Simulation summary

| compound | space group | case | functional | result |
|---|---|---|---|---|
| orthorhombic YAgSe2 | Pnma, No. 62 | - | r²SCAN+rVV10, harmonic | min ω_opt(Γ) (r2SCAN, < 0 if imaginary) 29 cm-1; maximum Γ-point phonon frequency ω_max (r²SCAN, no non-analytic term correction) 240 cm-1; ω_min at cell-doubling q-points (r2SCAN, negative if imaginary) 21 cm-1; frequency of the most unstable phonon mode from r2SCAN (negative, or 0 if all modes are stable) 0 cm-1; maximum phonon frequency (r2SCAN) 243 cm-1; average phonon frequency (r2SCAN) 121 cm-1 |
| cubic CaAuPb | F-43m, No. 216 | - | r²SCAN, harmonic | min ω_opt(Γ) (r2SCAN, < 0 if imaginary) 83 cm-1; maximum Γ-point phonon frequency ω_max (r²SCAN, no non-analytic term correction) 175 cm-1; ω_min at cell-doubling q-points (r2SCAN, negative if imaginary) 45 cm-1; frequency of the most unstable phonon mode from r2SCAN (negative, or 0 if all modes are stable) 0 cm-1; maximum phonon frequency (r2SCAN) 177 cm-1; average phonon frequency (r2SCAN) 99 cm-1 |
| monoclinic ZrAs2O7 | C2/c, No. 15 | - | r²SCAN, harmonic | min ω_opt(Γ) (r2SCAN, < 0 if imaginary) 21 cm-1; maximum Γ-point phonon frequency ω_max (r²SCAN, no non-analytic term correction) 986 cm-1; ω_min at cell-doubling q-points (r2SCAN, negative if imaginary) -21 cm-1; frequency of the most unstable phonon mode from r2SCAN (negative, or 0 if all modes are stable) -21 cm-1; maximum phonon frequency (r2SCAN) 1033 cm-1 |
| tetragonal BaAg2GeS4 | I-42m, No. 121 | element: Ag | r²SCAN, harmonic | min ω_opt(Γ) (r2SCAN, < 0 if imaginary) -12 cm-1; maximum Γ-point phonon frequency ω_max (r²SCAN, no non-analytic term correction) 389 cm-1; ω_min at cell-doubling q-points (r2SCAN, negative if imaginary) 20 cm-1; frequency of the most unstable phonon mode from r2SCAN (negative, or 0 if all modes are stable) -12 cm-1; maximum phonon frequency (r2SCAN) 409 cm-1 |
| LiAlO2 | P-3m1 | - | r²SCAN, harmonic | min ω_opt(Γ) (r2SCAN, < 0 if imaginary) 32 cm-1; maximum Γ-point phonon frequency ω_max (r²SCAN, no non-analytic term correction) 859 cm-1; ω_min at cell-doubling q-points (r2SCAN, negative if imaginary) 16 cm-1; frequency of the most unstable phonon mode from r2SCAN (negative, or 0 if all modes are stable) 0 cm-1; maximum phonon frequency (r2SCAN) 860 cm-1; average phonon frequency (r2SCAN) 456 cm-1 |
| double perovskite Sr2AlNbO6 | - | - | r²SCAN, harmonic | min ω_opt(Γ) (r2SCAN, < 0 if imaginary) 44 cm-1; maximum Γ-point phonon frequency ω_max (r²SCAN, no non-analytic term correction) 849 cm-1; ω_min at cell-doubling q-points (r2SCAN, negative if imaginary) 92 cm-1; frequency of the most unstable phonon mode from r2SCAN (negative, or 0 if all modes are stable) 0 cm-1; maximum phonon frequency (r2SCAN) 849 cm-1; average phonon frequency (r2SCAN) 351 cm-1 |
| Cs2PdPt2S4 | Fmmm | - | r²SCAN+rVV10, harmonic | min ω_opt(Γ) (r2SCAN, < 0 if imaginary) 55 cm-1; maximum Γ-point phonon frequency ω_max (r²SCAN, no non-analytic term correction) 382 cm-1; ω_min at cell-doubling q-points (r2SCAN, negative if imaginary) 18 cm-1; frequency of the most unstable phonon mode from r2SCAN (negative, or 0 if all modes are stable) 0 cm-1; maximum phonon frequency (r2SCAN) 382 cm-1; average phonon frequency (r2SCAN) 175 cm-1 |